{"compound": "MnFeNiGa", "space_group": "F-43m", "method": "PBEsol+DMFT", "largest lasting moment of a d shell in the paramagnet [μB]": 3.077, "largest instantaneous moment of a d shell [μB]": 3.342}
{"compound": "rubidium chloride RbCl₂", "space_group": "I4/mmm, No. 139", "system": "neutral Rb vacancy, 30 atoms/cell", "method": "PBEsol", "calculated widest gap near the Fermi level [eV]": 2.539, "calculated gap between filled and empty levels [eV]": 0.000}
{"compound": "Mg-Ni-Ag compound Mg₆Ni₂Ag", "space_group": "C2/m, No. 12", "method": "PBEsol", "lattice constant a [Å]": 7.881, "lattice constant b [Å]": 4.566, "lattice constant c [Å]": 8.490, "density [g/cm³]": 4.034, "mean distance to the nearest neighbour [Å]": 2.678, "mean distance from Mg to its 14 nearest neighbours [Å]": 3.002}
{"compound": "Ca-Mg-In compound Ca₂MgIn₆", "space_group": "P3̄m1, No. 164", "method": "PBEsol", "remark": "doubtful", "density of states within about 0.2 eV of the Fermi level [states/eV per atom]": 0.396}
{"compound": "Ca₃Cu₂O₄Br₂", "space_group": "I4/mmm, No. 139", "method": "LDA", "remark": "doubtful: it includes the strain energy of another functional's geometry", "energy of formation [eV per atom]": -2.25}
{"compound": "KNaGdTaO₅", "space_group": "P4/nmm, No. 129", "system": "S replacing O (4-fold site), 1 in every 20 substituted", "method": "r²SCAN", "substitution energy [eV]": 3.22}
{"compound": "Ta-Zn compound TaZn₃", "space_group": "P4/mmm, No. 123", "system": "Mn replacing Ta, 1 in every 8 substituted", "method": "r²SCAN", "density of states within about 0.4 eV of the Fermi level [states/eV per atom]": 0.256, "spin polarisation near the Fermi level [%]": 2.28, "net spin moment of the cell [μB]": 3.576, "largest spin moment on one atom [μB]": 3.560}
{"compound": "Pu-Ta-Rh compound Pu₂TaRh₉", "space_group": "P3̄m1, No. 164", "system": "(0001) face, 20.4 Å thin film", "method": "PBEsol", "surface energy [J/m²]": 2.03}